First-principles data

layered LiRhO2 [R-3m]; mBJ (remark: doubtful); hole mass (harmonic mean over directions): 3.191 m_e
magnesium metasilicate [R-3c]; GGA-PBEsol (remark: doubtful); hole mass (harmonic mean over directions): 3.018 m_e
ilmenite-type magnesium metagermanate; LDA; hole mass (harmonic mean over directions): 1.924 m_e
wurtzite boron phosphide [P6_3mc], biaxial ε∥ = +0.8%, (11-20) plane; GGA-PBE; hole mass (harmonic mean over directions): 0.364 m_e
InScAl2N4 [R-3m]; GGA-PBE; hole mass (harmonic mean over directions): 0.683 m_e
rock-salt SrSe [Fm-3m], -1.6% uniaxial strain along [110]; r2SCAN+D3(BJ); hole mass (harmonic mean over directions): 0.464 m_e; energy relative to the unstrained cell: 1.873 meV/atom; uniaxial stress, positive in tension: -1.087 GPa
Pb2CdTe3 [P-3m1]; r²SCAN; hole mass (harmonic mean over directions): 0.432 m_e
rock-salt CsF [Fm-3m], at 3 GPa; GGA-PBEsol; hole mass (harmonic mean over directions): 1.540 m_e; shear modulus (Hill average): 12.35 GPa; Young's modulus (Hill average): 33.65 GPa; elastic constant C11: 82.72 GPa; elastic constant C12: 19.97 GPa; vs expt.: CsF (NaCl structure, Fm-3m) at ambient pressure: shear modulus 9.61 GPa (polycrystal, 298 K, Voigt-Reuss-Hill average of single-crystal constants, from single-crystal elastic constants), Young's modulus 25.41 GPa (polycrystal, 298 K, Voigt-Reuss-Hill average of single-crystal constants, from single-crystal elastic constants), C11 44.06 GPa; CsF (rocksalt, Fm-3m) at ambient pressure: C12 15.4 GPa